CaIrGa3 [I4mm]; r2SCAN+SOC; formation energy -0.55 eV per atom